Calculated properties

Task: estimate the DFT (LDA) result for Cd5SSe4 (Immm, no. 71).
Answer: density of states within about 0.2 eV of the Fermi level 0.345 states/eV per atom

Q: What does DFT-HSE06 give for a neutral Sb-on-Bi antisite defect (Sb_Bi) in Ga2SbBi (P-4m2, no. 115) (supercell size: 32 atoms, reference: pure elements) (remark: doubtful: it includes the strain energy of another functional's geometry)?
A: The formation energy is -0.42 eV.

Task: estimate the DFT-r2SCAN result for the (010) surface plane of MgAuAg3 (Cmcm, no. 63) (d_slab = 10.4 Å).
Answer: density of states within about 0.2 eV of the Fermi level 0.271 states/eV per atom

Q: What does SCAN0 give for a neutral Te interstitial in MgCd4Zn2Te7 (Imm2) (28-atom cell)?
A: The calculated widest gap near the Fermi level is 1.973 eV and the calculated gap between filled and empty levels is 1.973 eV.

Task: estimate the DFT-HSE06 result for the (001) surface plane of FeAl (Imma, no. 74) (d_slab = 12.3 Å) (remark: doubtful: the cells may be in different spin or electronic states, so their differences needn't come from the stated change).
Answer: work function 4.36 eV

Q: What does DFT-HSE06 give for ScNi2Zn (P4/mmm, no. 123)?
A: The calculated band gap is 0.00 eV.

Q: What does DFT-HSE06 give for a neutral Nb-on-Zr antisite (site 4 of 4) in Zr4TiNbN6 (P3m1) (48-atom cell, from the pure elements) (remark: doubtful: it includes the strain energy of another functional's geometry)?
A: The formation energy is 1.32 eV.

Task: estimate the DFT-PBEsol result for LaPdGeN (P4/nmm, no. 129).
Answer: density of states within about 0.4 eV of the Fermi level 0.372 states/eV per atom